Computed values

1. NbSn₂ (Fddd, No. 70), +1.6% isotropic strain within the (001) plane: r2SCAN theoretical energy band gap 0.00 eV [expt.: unstrained NbSn2 (Fddd): band gap 0 eV (a metal, no gap)]
2. B-tantala, +1% isotropic strain within the (100) plane: PBEsol energy relative to the unstrained structure 1.735 meV per atom, mean biaxial stress (tension positive) 2.656 GPa
3. copper(III) fluoride (C2/m, No. 12), shear strain of +3% between the [010] and [001] directions: LDA (remark: doubtful: a missing or small moment may come from starting with too little spin, or none) net magnetic moment μ 0.00 μ_B/atom
4. Al₃CuP₂Te₂ (P4̄m2, No. 115): PBEsol (remark: without LO-TO splitting) ω_max(Γ) 414 cm-1
5. Hf₄MgNi₆Ti (Imm2, No. 44), under biaxial strain of +1% in the (001) plane, other dimensions fixed: r2SCAN DOS near E_F (about ±0.4 eV) 0.707 states/eV per atom, energy relative to the unstrained structure 2.721 meV per atom, mean biaxial stress (tension positive) 3.137 GPa
6. thallium lead iodide (Cmcm, No. 63), +2.4% isotropic strain within the (001) plane: HSE06@PBE theoretical energy band gap 2.73 eV [expt.: unstrained TlPbI3 (Cmcm): band gap 2.3 eV (indirect)]
7. C₃H₅N₉ (P1̄, No. 2), 1.5 GPa: r²SCAN+D3(BJ) conduction-band effective mass 1.97 m_e
8. K₂Pt₄S₅Se (Cm, No. 8): PET-OMat-S (machine-learned potential) G_VRH 14.74 GPa, Hill-averaged Young's modulus 38.26 GPa, Poisson's ratio (Voigt–Reuss–Hill average) 0.298, longitudinal sound velocity v_l (polycrystalline) 2.868 km/s, polycrystalline transverse sound velocity 1.539 km/s, Θ_D (elastic) 176.4 K
9. Mo₃Pt₅ (Pbam, No. 55): vdW-DF-cx (remark: doubtful: it includes the strain energy of another functional's geometry) relative energy E_rel (reference: P4/mmm structure) 95.46 meV per atom
10. fluorine (C2/m, No. 12): r²SCAN+D3(BJ) (remark: doubtful) harmonic mean of the directional hole effective masses 3.904 m_e
11. TaV₈Zr₃ (R3m, No. 160): HSE06 theoretical energy band gap 0.00 eV
12. Sc2Ru4GaSn (P4/mmm): PET-MAD-S 1.6 (machine-learned potential) bulk modulus B_0 163 GPa